Computed values

pristine W(110), inhibitor layer of butanethiol (bound by BuSH → C4H9* + S* + ½ H2), supercell area 1.48 nm², surface density 0.7 molecules per nm²
functional: r2SCAN+rVV10
remark: the first product reacted further; this form may be reached only by further steps
mean d_C-W at the adsorbate-surface interface: 2.42 Å
average total Bader charge of the largest chemisorbed fragment of a molecule: -0.52 e
change in surface dipole moment per simulation cell from the uninhibited surface (positive when its positive end faces outward): 0.50 e Å